With r²SCAN, we obtain for Zn₁₇Pb₃S₁₇ (P3m1, no. 156) (wavelength: 555, thickness: 200) a lowest principal plasma energy of 0.00 eV, a middle principal plasma frequency normalised by the highest of 1, a reflectance R at λ = 555 nm of 19 %, a quasi-static Q_LSPR (−ε_1/ε_2) at 555 nm of 0.00, a CIE L* of 51 and an a* of 4.
With r²SCAN, we obtain for Rb₂SrC₂O₆ (R3̄m, no. 166) a magnetic moment per atom of 0.00 μB/atom.
With r2SCAN, from the optical spectrum, we obtain for Tc₂WZr (Fm3̄m, no. 225) a Drude plasma frequency of 4.12 eV.
Experiment gives MnF3 (C2/c) an ordered moment of 4 μB (monoclinic, for Mn, 4.2 K). Calculations on manganese(III) fluoride (C2/c, no. 15) with r2SCAN+U yield a max. atomic moment of 3.30 μ_B, a spontaneous magnetization of 0.92 T and an energy gain of the FM state over the most stable alternative spin configuration of 8 meV per magnetic atom.
With r²SCAN, we obtain for Co₆MgSc₄Ge₆ (Im3̄m, no. 229) a ΔH_f of -0.49 eV/atom.
With r²SCAN, we obtain for PtOsLaSi₂ (I4̄m2, no. 119) an electron-phonon resistivity at 300 K along the direction of highest conductivity of 9.87 uOhm cm, a resistivity anisotropy ρ_max/ρ_min of 2.53, a phonon contribution to the resistivity at 77 K (Ziman formula, r2SCAN meta-GGA) of 2.43 uOhm cm, a temperature coefficient of resistivity (TCR) due to electron-phonon scattering at 300 K, calculated with r2SCAN of 0.378 % per K, a Drude relaxation time at 300 K (r2SCAN) of 18.1 fs and an unscreened plasma frequency ω_p from the r²SCAN functional of 4.04 eV.
With GGA-PBEsol, we obtain for Pt₂Sr₃Ba (R3m, no. 160) a resistivity of a square wire of width 8 nm at 300 K of 70.1 uOhm cm.
With r2SCAN, for the best-conducting or the mean polarisation, we obtain for Pt₂Ba (P6/mmm, no. 191) a lowest plasmon energy ħω_p (highest-conductivity or averaged polarization) of 8.37 eV.
With r²SCAN, we obtain for AlLa (Cmcm, no. 63) a ΔH_f of -0.47 eV/atom.
With r²SCAN, we obtain for MgLa₄O₆Te (P4/mmm, no. 123) a closest approach in energy of the next band to the lowest conduction band in the vicinity of the CBM of 0.71 eV, a minimum VB1–VB2 splitting over states near the VBM of 0.00 eV, an energy separation between the CBM and the opposite-spin conduction band edge of 0.00 eV and an energy separation between the VBM and the opposite-spin valence band edge of 0.00 eV.
With r²SCAN, we obtain for MgNi2H3 (I4/mmm) a mean atomic volume of 7.7 Å3/atom.
With r2SCAN+rVV10, we obtain for Zn₂HgSe₂Br₂ (P4̄m2, no. 115) a mass density of 5.74 g/cc, a formation energy with respect to competing phases of 39 meV/atom and an energy of cohesion of 2.49 eV/atom.
With r²SCAN, we obtain for ZnAsP (Pna2₁, no. 33) a mass density of 4.44 g/cc, a formation energy with respect to competing phases of 31 meV/atom and an energy of cohesion of 2.82 eV/atom.
With r²SCAN, we obtain for BaTeS₂ (P4̄2₁m, no. 113) a mass density of 4.94 g/cc, a formation energy with respect to competing phases of 10 meV/atom and an energy of cohesion of 3.82 eV/atom.
Calculations on InMg₃ (I4/mmm, no. 139) with r2SCAN, from the optical spectrum yield a Drude plasma frequency of 6.86 eV.
With r2SCAN+rVV10, we obtain for AlCuLi₄Si₂ (P4̄m2, no. 115) a magnetic moment per atom of 0.00 μB/atom.